Computed values

CoNi₃Al₂ (No. 10)
functional: PBEsol
speed of sound (longitudinal, polycrystalline): 6.346 km/s
transverse wave speed cT in a polycrystalline solid: 3.245 km/s
elastic Debye temperature θD: 483.4 K

MoNiAl (Imma)
functional: PBEsol
speed of sound (longitudinal, polycrystalline): 7.058 km/s
transverse wave speed cT in a polycrystalline solid: 4.048 km/s
elastic Debye temperature θD: 571.8 K

YSc5N4 (C2/m)
functional: PBEsol
speed of sound (longitudinal, polycrystalline): 7.296 km/s
transverse wave speed cT in a polycrystalline solid: 4.243 km/s
elastic Debye temperature θD: 574.2 K

LiFeCl6 (P-1)
functional: r2SCAN
speed of sound (longitudinal, polycrystalline): 3.594 km/s
transverse wave speed cT in a polycrystalline solid: 1.977 km/s
elastic Debye temperature θD: 236.3 K

CaLiScIn (F-43m)
functional: PET-OMAD-S (machine-learned potential)
speed of sound (longitudinal, polycrystalline): 4.566 km/s
transverse wave speed cT in a polycrystalline solid: 2.670 km/s
elastic Debye temperature θD: 306.1 K

Au3VTe4 (P-43m)
functional: PET-OMAD-S+D3(BJ) (machine-learned potential)
speed of sound (longitudinal, polycrystalline): 2.115 km/s
transverse wave speed cT in a polycrystalline solid: 1.119 km/s
elastic Debye temperature θD: 124.0 K

Ca₆Ni₂PdIn₃ (No. 65)
functional: PBEsol
speed of sound (longitudinal, polycrystalline): 4.017 km/s
transverse wave speed cT in a polycrystalline solid: 2.191 km/s
elastic Debye temperature θD: 254.4 K

NaLi₃TiS₄ (No. 215)
functional: PET-OMat-S (machine-learned potential)
speed of sound (longitudinal, polycrystalline): 4.500 km/s
transverse wave speed cT in a polycrystalline solid: 2.293 km/s
elastic Debye temperature θD: 268.3 K

CsGaTe₂ (No. 2)
functional: r2SCAN
speed of sound (longitudinal, polycrystalline): 1.923 km/s
transverse wave speed cT in a polycrystalline solid: 0.938 km/s
elastic Debye temperature θD: 89.93 K

RbBaAs (No. 216)
functional: PET-OMAD-S (machine-learned potential)
speed of sound (longitudinal, polycrystalline): 2.575 km/s
transverse wave speed cT in a polycrystalline solid: 1.435 km/s
elastic Debye temperature θD: 138.4 K

InAl₄NAs₄ (No. 44)
functional: PBEsol
speed of sound (longitudinal, polycrystalline): 5.505 km/s
transverse wave speed cT in a polycrystalline solid: 2.992 km/s
elastic Debye temperature θD: 363.9 K

Pt₃PdSi₂ (No. 21)
functional: PBEsol
speed of sound (longitudinal, polycrystalline): 4.743 km/s
transverse wave speed cT in a polycrystalline solid: 2.201 km/s
elastic Debye temperature θD: 297.9 K

KRbGa2Te4 (I422)
functional: PBEsol
speed of sound (longitudinal, polycrystalline): 2.671 km/s
transverse wave speed cT in a polycrystalline solid: 1.538 km/s
elastic Debye temperature θD: 160.1 K

In5GaAlAsSb6 (Cm)
functional: PBEsol
speed of sound (longitudinal, polycrystalline): 3.760 km/s
transverse wave speed cT in a polycrystalline solid: 2.065 km/s
elastic Debye temperature θD: 216.3 K

ZnCd2 (Fm-3m)
functional: PET-OMat-S (machine-learned potential)
speed of sound (longitudinal, polycrystalline): 2.775 km/s
transverse wave speed cT in a polycrystalline solid: 1.042 km/s
elastic Debye temperature θD: 124.3 K

Be₃ZnCd₂S₄Se₂ (No. 1)
functional: HSE06
speed of sound (longitudinal, polycrystalline): 5.324 km/s
transverse wave speed cT in a polycrystalline solid: 2.893 km/s
elastic Debye temperature θD: 358.7 K

LiGaSeS (No. 24)
functional: PBEsol
speed of sound (longitudinal, polycrystalline): 4.322 km/s
transverse wave speed cT in a polycrystalline solid: 2.308 km/s
elastic Debye temperature θD: 277.1 K

NiAl₅ (No. 12)
functional: PBEsol
speed of sound (longitudinal, polycrystalline): 6.759 km/s
transverse wave speed cT in a polycrystalline solid: 3.511 km/s
elastic Debye temperature θD: 478.8 K

Ti₂Ni₂Pd (No. 12)
functional: PBEsol
speed of sound (longitudinal, polycrystalline): 5.369 km/s
transverse wave speed cT in a polycrystalline solid: 2.261 km/s
elastic Debye temperature θD: 322.0 K

La4Ni3PtSi4 (C2)
functional: PBEsol
speed of sound (longitudinal, polycrystalline): 4.609 km/s
transverse wave speed cT in a polycrystalline solid: 2.209 km/s
elastic Debye temperature θD: 271.6 K

PdCu₇ (No. 225)
functional: EAM (force field)
speed of sound (longitudinal, polycrystalline): 4.299 km/s
transverse wave speed cT in a polycrystalline solid: 1.942 km/s
elastic Debye temperature θD: 282.8 K

Nb₆IrPt (No. 200)
functional: PBEsol
speed of sound (longitudinal, polycrystalline): 5.585 km/s
transverse wave speed cT in a polycrystalline solid: 2.913 km/s
elastic Debye temperature θD: 378.9 K

Sc6Cr2InS3 (C2/m)
functional: PBEsol
remark: not the ground state
speed of sound (longitudinal, polycrystalline): 5.464 km/s
transverse wave speed cT in a polycrystalline solid: 3.097 km/s
elastic Debye temperature θD: 382.3 K

Na₂TlBiIBr₅ (No. 1)
functional: PBEsol
speed of sound (longitudinal, polycrystalline): 2.155 km/s
transverse wave speed cT in a polycrystalline solid: 1.012 km/s
elastic Debye temperature θD: 104.1 K

Mg3HgTe4 (P-43m)
functional: PET-OMAD-S (machine-learned potential)
speed of sound (longitudinal, polycrystalline): 3.224 km/s
transverse wave speed cT in a polycrystalline solid: 1.334 km/s
elastic Debye temperature θD: 139.2 K

MgCu₄Al (No. 216)
functional: PET-OMat-S (machine-learned potential)
speed of sound (longitudinal, polycrystalline): 5.317 km/s
transverse wave speed cT in a polycrystalline solid: 2.786 km/s
elastic Debye temperature θD: 387.4 K

MgHf₃As₄ (No. 221)
functional: MACE-MPA-0 (machine-learned potential)
speed of sound (longitudinal, polycrystalline): 4.638 km/s
transverse wave speed cT in a polycrystalline solid: 2.655 km/s
elastic Debye temperature θD: 324.1 K

TiTaMoAl (F-43m)
functional: PET-OMAD-S (machine-learned potential)
speed of sound (longitudinal, polycrystalline): 5.015 km/s
transverse wave speed cT in a polycrystalline solid: 2.213 km/s
elastic Debye temperature θD: 295.7 K

V₆Mo₃TiCr₂ (No. 71)
functional: PBEsol
speed of sound (longitudinal, polycrystalline): 6.100 km/s
transverse wave speed cT in a polycrystalline solid: 2.558 km/s
elastic Debye temperature θD: 362.6 K

Zr6InSi (Pm-3)
functional: SevenNet-l3i5 (machine-learned potential)
speed of sound (longitudinal, polycrystalline): 4.804 km/s
transverse wave speed cT in a polycrystalline solid: 2.353 km/s
elastic Debye temperature θD: 285.0 K

ordered RbI₀.₅Cl₀.₅ (No. 38)
functional: PBEsol
speed of sound (longitudinal, polycrystalline): 2.448 km/s
transverse wave speed cT in a polycrystalline solid: 1.324 km/s
elastic Debye temperature θD: 127.0 K

Cu₂Ga₂Se₃S (No. 5)
functional: PBEsol
speed of sound (longitudinal, polycrystalline): 4.663 km/s
transverse wave speed cT in a polycrystalline solid: 2.447 km/s
elastic Debye temperature θD: 296.9 K